r2SCAN+rVV10 gives substitutional Au on the Ag site in Fe2CuAgO4 [P-6m2] (1/4 substitution) a total magnetic moment per cell of 40 μB and a maximum atom-resolved spin moment of 4.052 μB. PBEsol gives a neutral Al vacancy defect (site 5 of 7) in Al7P3As4 [R3m] (42 atoms per supercell) (remark: doubtful: the moment doesn't fit the electron count, so bands are partly filled on this k-mesh) a total magnetic moment per cell of 1.198 μB and a maximum atom-resolved spin moment of 0.184 μB. r2SCAN+rVV10 gives a neutral O vacancy (next to 2 Fe) in LiSr4Fe3O12 [Im-3m] (40-atom cell) (remark: doubtful) a total magnetic moment per cell of 20.73 μB. optB88-vdW predicts that Sb substituting for Li in ferroelectric LiNbO3 [R3c] (1 in 8) (remark: doubtful) has a total magnetic moment per cell of 0.339 μB and a maximum atom-resolved spin moment of 0.065 μB. HSE12s gives substitutional Al on the Co site in α-cobalt dicyanamide (1/4 substitution) a total magnetic moment per cell of 2 μB and a maximum atom-resolved spin moment of 0.898 μB. r2SCAN predicts that substitutional Gd on the Pb site (site 1 of 2) in red lead [Pbam] (1/12 substitution) (remark: doubtful) has a total magnetic moment per cell of 6.345 μB and a maximum atom-resolved spin moment of 6.902 μB. LDA gives substitutional Cl on the O site (site 1 of 2) in orthorhombic cesium dihydrogen arsenate (1/16 substitution) a total magnetic moment per cell of 1 μB and a maximum atom-resolved spin moment of 0.208 μB. PBEsol+SOC predicts that a neutral Ca vacancy in Na3Ca2BiO6 [Fddd] (24-atom cell) has a total magnetic moment per cell of 2 μB, a maximum atom-resolved spin moment of 0.311 μB and a largest orbital moment magnitude on any atom of 0.005 μB. PBEsol predicts that Ge substituting for Se in wurtzite MgSe [P63mc] (1 in 24) has a total magnetic moment per cell of 2 μB and a maximum atom-resolved spin moment of 0.668 μB. DD-r2SCANH gives substitutional Nb on the Ti site in TiZr2GeO8 [C222] (1/4 substitution) a total magnetic moment per cell of 1 μB and a maximum atom-resolved spin moment of 0.735 μB. r2SCAN predicts that substitutional Ru on the Os site in OsRb2CsO4 [I-4m2] (1/4 substitution) has a total magnetic moment per cell of 4 μB and a maximum atom-resolved spin moment of 1.019 μB. HISS predicts that a neutral Pd vacancy defect (site 4 of 5) in Pd14CrTe [P4/mmm] (32 atoms per supercell) (remark: doubtful) has a total magnetic moment per cell of 3.607 μB.